DFT results

## N-substituted 2H-WSe$_{2}$ (P63/mmc, 6.25% of the Se sublattice, 2.0×10²¹ dopants/cm³), bulk layered compound, periodic impurities in the neutral charge state, lattice vectors from r2SCAN+rVV10 before doping, SOC off
r2SCAN on r2SCAN+rVV10 geometries results
remark: not checked against measurements; its carriers are neither clearly free nor bound; the valence band edge is ill-defined
calculated VBM-referenced mean energy of the in-gap impurity band (IB): 0.06 eV
calculated lower edge of the in-gap impurity band relative to the VBM: -0.41 eV
calculated in-gap impurity band top (VBM = 0): 1.03 eV
electron occupancy of the impurity band in the bandgap: 50 %
proportion of the impurity-induced gap states residing on nitrogen: 10 %
contribution of the atoms neighboring N to the in-gap impurity band: 60 %

## 3C-SiC (F-43m) with Ge on 3.12% of the C sites (1.5×10²¹ cm⁻³), periodic array of neutral dopants, at the undoped r2SCAN lattice, no spin-orbit coupling
TASK on r2SCAN geometries results
remark: not checked against measurements; the valence band edge is ill-defined
calculated VBM-referenced mean energy of the in-gap impurity band (IB): 0.34 eV
calculated lower edge of the in-gap impurity band relative to the VBM: 0.16 eV
calculated in-gap impurity band top (VBM = 0): 0.53 eV
electron occupancy of the impurity band in the bandgap: 100 %
proportion of the impurity-induced gap states residing on germanium: 25 %
contribution of the atoms neighboring Ge to the in-gap impurity band: 16 %

## monoclinic β-Ga$_{2}$O$_{3}$ (C2/m) with 8.33% of the Ga atoms replaced by Sb (3.2×10²¹ cm⁻³), periodic neutral impurity centers of C$_{1h}$ symmetry, 6 O in the first coordination shell, pristine r2SCAN lattice vectors, non-SOC calculation
DFT (r2SCAN) results
remark: not checked against measurements
calculated VBM-referenced mean energy of the in-gap impurity band (IB): 2.29 eV
calculated lower edge of the in-gap impurity band relative to the VBM: 1.63 eV
calculated in-gap impurity band top (VBM = 0): 2.48 eV
electron occupancy of the impurity band in the bandgap: 100 %
proportion of the impurity-induced gap states residing on antimony: 34 %
contribution of the atoms neighboring Sb to the in-gap impurity band: 54 %

## SnO$_{2}$ (P42/mnm) heavily doped with Ce to 1.7×10²¹ cm⁻³ (6.25% substitution of Sn), neutral dopants on a regular lattice, r2SCAN cell of the dopant-free crystal, SOC off
LAK on r2SCAN geometries results
remark: not checked against measurements
calculated VBM-referenced mean energy of the in-gap impurity band (IB): 2.51 eV
calculated lower edge of the in-gap impurity band relative to the VBM: 2.51 eV
calculated in-gap impurity band top (VBM = 0): 2.51 eV
electron occupancy of the impurity band in the bandgap: 0.0 %
proportion of the impurity-induced gap states residing on cerium: 99 %
contribution of the atoms neighboring Ce to the in-gap impurity band: 0.0 %

## F-43m 3C-SiC with Bi impurities filling 6.25% of the C sites (N_Bi = 3.0×10²¹ cm⁻³), neutral dopants on a regular lattice, r2SCAN cell of the dopant-free crystal, SOC off
DFT (r2SCAN) results
remark: not checked against measurements; the valence band edge is ill-defined
calculated VBM-referenced mean energy of the in-gap impurity band (IB): 0.42 eV
calculated lower edge of the in-gap impurity band relative to the VBM: 0.03 eV
calculated in-gap impurity band top (VBM = 0): 0.85 eV
electron occupancy of the impurity band in the bandgap: 100 %
proportion of the impurity-induced gap states residing on bismuth: 30 %
contribution of the atoms neighboring Bi to the in-gap impurity band: 15 %

## c-Si (Fd-3m) at a substitutional Te doping level of 2.3×10²⁰ cm⁻³ (atomic fraction 0.463%), neutral dopants on a regular lattice, r2SCAN cell of the dopant-free crystal, SOC off
TASK on r2SCAN geometries results
remark: not checked against measurements; its carriers are neither clearly free nor bound
calculated VBM-referenced mean energy of the in-gap impurity band (IB): 0.97 eV
calculated lower edge of the in-gap impurity band relative to the VBM: 0.80 eV
calculated in-gap impurity band top (VBM = 0): 1.01 eV
electron occupancy of the impurity band in the bandgap: 84 %
proportion of the impurity-induced gap states residing on tellurium: 12 %
contribution of the atoms neighboring Te to the in-gap impurity band: 28 %

## GaAs (F-43m) with C on 3.12% of the Ga sites (6.9×10²⁰ cm⁻³), periodic array of neutral dopants, at the undoped r2SCAN lattice, no spin-orbit coupling
TASK on r2SCAN geometries results
remark: not checked against measurements
calculated VBM-referenced mean energy of the in-gap impurity band (IB): 1.24 eV
calculated lower edge of the in-gap impurity band relative to the VBM: 0.62 eV
calculated in-gap impurity band top (VBM = 0): 1.39 eV
electron occupancy of the impurity band in the bandgap: 50 %
proportion of the impurity-induced gap states residing on carbon: 19 %
contribution of the atoms neighboring C to the in-gap impurity band: 33 %

## In$_{2}$O$_{3}$ (cubic, Ia-3) with 6.25% Ta occupancy of the In sublattice (1.9×10²¹ cm⁻³), neutral dopant in a periodic supercell, site coordinated by 6 O, undoped r2SCAN lattice parameters, site symmetry 2, without SOC
LAK on r2SCAN geometries results
remark: not checked against measurements; another form is close in energy, and other methods may prefer it; its carriers just fill a band of the ordered array, and might be free in a random alloy
calculated VBM-referenced mean energy of the in-gap impurity band (IB): 0.07 eV
calculated lower edge of the in-gap impurity band relative to the VBM: -0.04 eV
calculated in-gap impurity band top (VBM = 0): 0.15 eV
electron occupancy of the impurity band in the bandgap: 100 %
proportion of the impurity-induced gap states residing on tantalum: 0.0 %
contribution of the atoms neighboring Ta to the in-gap impurity band: 5 %

## 4H-SiC:Te (P63mc, [Te] = 1.0×10²¹ cm⁻³, 2.08% of Si sites), periodic neutral impurity centers of 3m symmetry, hexagonal site with a first shell of 4 C, pristine r2SCAN lattice vectors, non-SOC calculation
HSE06 on r2SCAN geometries results
remark: not checked against measurements; another form is close in energy, and other methods may prefer it
calculated VBM-referenced mean energy of the in-gap impurity band (IB): 2.05 eV
calculated lower edge of the in-gap impurity band relative to the VBM: 1.76 eV
calculated in-gap impurity band top (VBM = 0): 2.14 eV
electron occupancy of the impurity band in the bandgap: 100 %
proportion of the impurity-induced gap states residing on tellurium: 33 %
contribution of the atoms neighboring Te to the in-gap impurity band: 34 %

## Ce-doped SnO$_{2}$ (P42/mnm, 2.08% of Sn sites substituted, 5.7×10²⁰ cm⁻³), neutral dopants on a regular lattice, r2SCAN cell of the dopant-free crystal, SOC off
TASK on r2SCAN geometries results
remark: not checked against measurements
calculated VBM-referenced mean energy of the in-gap impurity band (IB): 2.66 eV
calculated lower edge of the in-gap impurity band relative to the VBM: 2.66 eV
calculated in-gap impurity band top (VBM = 0): 2.66 eV
electron occupancy of the impurity band in the bandgap: 0.0 %
proportion of the impurity-induced gap states residing on cerium: 100 %
contribution of the atoms neighboring Ce to the in-gap impurity band: 0.0 %